Computed values

## Zn5Lu6Si (Cmmm)
r2SCAN results
ΔHf: -0.43 eV atom⁻¹

## Bi2S2Te (R3m), two-dimensional structure, layer count 1
mTASK results
remark: doubtful
E_vac − E_CBM: 4.46 eV

## TlScGeCl6 (P312), (11-20) facet, 13.4 Å thick film
LDA results
remark: doubtful: it includes the strain energy of another functional's geometry
specific surface energy: 0.32 J/m²

## Sc5SbBi4 (Immm), neutral Cu interstitial (Cu_i), 30-atom supercell, elemental reference states
OFR2 results
remark: doubtful: it includes the strain energy of another functional's geometry
energy of formation: 0.33 eV